## CuAu-ordered GaSb0.5As0.5 (P-4m2, No. 115), neutral antimony vacancy, relative to the pure elements, supercell of 32 atoms
r2SCAN results
E_form: 2.74 eV

## trigonal PtSeTe (P3m1, No. 156), neutral fluorine at an interstitial site, relative to the pure elements, supercell of 27 atoms
SevenNet-0 (machine-learned potential) results
remark: doubtful: it includes the strain energy of another functional's geometry
E_form: -0.53 eV

## trigonal ordered In0.5Ga0.5As (P3m1, No. 156), neutral gallium-on-indium antisite, relative to the pure elements, supercell of 36 atoms
MACE-MPA-0 (machine-learned potential) results
E_form: -0.23 eV

## trigonal Cd2ZnSe2Te (P3m1, No. 156), neutral selenium vacancy (next to 3 Cd and 1 Zn), relative to the pure elements, supercell of 24 atoms
r2SCAN results
remark: doubtful
E_form: 3.22 eV